First-principles data

According to DFT (LDA), a nanosheet of monoclinic VTeI (P21/m) (thickness of 2 layers) has a net magnetic moment of 0.67 μB/atom. According to DFT (r2SCAN), Na3Ce2C4O12F (P63/mmc) has a net magnetic moment of 0.09 μB/atom. According to DFT-PBEsol, tetragonal Hf4MnRh3(110) (P4/mmm) (6.8-Å-thick slab) has a net magnetic moment of 0.19 μB/atom. At the BEEF-vdW level, rhombohedral MnFe2Ni2(0001) (R-3m) (8.0-Å-thick slab) shows a net magnetic moment of 2.08 μB/atom. At the hybrid DFT (HSE06) level, tetragonal Np2AsP (P4/mmm) shows a net magnetic moment of 1.96 μB/atom. According to hybrid DFT (HSE06), tetragonal Fe3Co2Ni(110) (P4mm) (6.9-Å-thick slab) has a net magnetic moment of 2.30 μB/atom. According to HSEsol, eta-manganese(II) nitride(110) (7.9-Å-thick slab) (remark: not the ground state) has a net magnetic moment of 2.45 μB/atom. According to DFT-PBEsol, the (001) surface of MnCo2 (Cmcm) (9.7 Å film) (remark: doubtful) has a net magnetic moment of 0.44 μB/atom. According to WC, cubic Ca2NiO4 (Fd-3m) has a net magnetic moment of 0.57 μB/atom. According to HISS, monoclinic Fe2Pt2Pd5(010) (C2/m) (7.6-Å-thick slab) (remark: doubtful: the cells may be in different spin or electronic states, so their differences needn't come from the stated change) has a net magnetic moment of 1.02 μB/atom. According to hybrid DFT (HSE06), monoclinic Sr2Mn2SnO8(110) (C2/m) (5.2-Å-thick slab) has a net magnetic moment of 0.46 μB/atom. According to DFT (r2SCAN), the (010) surface of CrCo5 (Amm2) (3.7 Å film) has a net magnetic moment of 1.76 μB/atom.